Simulation summary

- Sn3Br2I4 [P-3m1, #164]: rev-vdW-DF2 theoretical minimum direct energy gap 1.616 eV
- AuS2I [C2221]: DFT (LDA) theoretical minimum direct energy gap 0.660 eV
- TiPt2S5Se [P3m1, #156]: HSE06+D3(BJ) theoretical minimum direct energy gap 0.903 eV
- Li3LuAs2 [P-3m1]: HSE12 theoretical minimum direct energy gap 2.214 eV, harmonic average of the effective mass of holes over crystal directions 0.259 m0
- Be2Zn5S7 [R3m, #160], +3% biaxial strain in the (0001) plane, other dimensions held: GW (G0W0 from r2SCAN) theoretical minimum direct energy gap 3.779 eV
- BaCu2SnS4 [I222, #23], at 1 GPa: WC theoretical minimum direct energy gap 0.899 eV; vs expt.: BaCu2SnS4 (P31) at ambient pressure: band gap = 1.9 eV
- Pb4SrTe5 [R-3m, #166]: DFT-r2SCAN theoretical minimum direct energy gap 1.322 eV
- Pb4ZnSeTe4 [R3m, #160]: HSEsol theoretical minimum direct energy gap 0.994 eV